Crystal	Symmetry	Case	Theory	Remark	Result
AlAgPtRh	F4̄3m	-	r2SCAN-L	-	density of states N(E) averaged over approximately E_F ± 0.2 eV 0.612 states/eV per atom; mean Fermi velocity ⟨v_F⟩ 4.339 10⁵ m/s
Sr₄GeSeBr₂	P2/m	-	r2SCAN+D3(BJ)	-	atomic volume 33.0 Å^3/atom
SnIn₂F₆	C2/m	-	PET-OMat-S (machine-learned potential)	-	bulk modulus 14 GPa
Sn3GeTe4	P2/c	+3% uniaxial strain along [001], other dimensions held	DFT-r2SCAN	-	average distance from each atom to its closest neighbor 2.984 angstrom; smallest first-neighbour distance of tin 3.039 angstrom; maximum first-shell Sn–neighbour separation r_max 3.433 angstrom
MgHfTiO5	Cmc21	-	DFT-r2SCAN	-	atomic volume 12.2 Å^3/atom
B11 AgTi	P4/nmm	uniaxially strained by -0.8% along [110]	DFT (LDA)	-	density of states N(E) averaged over approximately E_F ± 0.2 eV 0.534 states/eV per atom
MoZrPdSe₆	P3m1	-	DFT-HSE06	doubtful: it includes the strain energy of another functional's geometry	formation energy -0.68 eV atom⁻¹
CsRbAg6Te4	C2/m	+1.6% uniaxial strain along [001]	DFT-PBEsol	-	calculated lowest direct bandgap 1.837 eV
AlVSrS₄	P4/nbm	-	DFT-HSE06	-	conduction-band effective mass 1.85 m₀
LiKRbSb	P6̄m2	-	TASK	-	harmonic mean of the directional hole effective masses 0.922 m₀
CCl₃F₃Si	C2/m	1.5 GPa	HSE06+D3	-	lowest zone-center optical phonon frequency (negative if imaginary) 18.09 1/cm
CrGaB2O6	R-3	+2.25% uniaxial strain along [0001]	PET-OMat-S (machine-learned potential)	-	atomic volume 9.1 Å^3/atom
LiNbOsSn	F-43m	-	DFT-PBEsol	-	lowest zone-center optical phonon frequency (negative if imaginary) 177.4 1/cm; mean electronic dielectric constant ε_∞ 25.45; polarization-averaged long-wavelength refractive index 5.045; optical birefringence (extraordinary minus ordinary) 0.000
Cu₄Nb	R3̄m	-	PBEsol+DMFT	-	calculated energy band gap 0.00 eV
Ag₆AsPO₈	R3	-4.5% equibiaxial strain in (101̄0)	GW (G₀W₀@PBE)	doubtful: the cells may differ in a second way, such as a distortion that only some of them made, so their differences needn't come from the stated change	calculated lowest direct bandgap 1.233 eV
Pd₃SeS₃Te₂	P3m1	-	rev-vdW-DF2	-	formation energy -0.29 eV atom⁻¹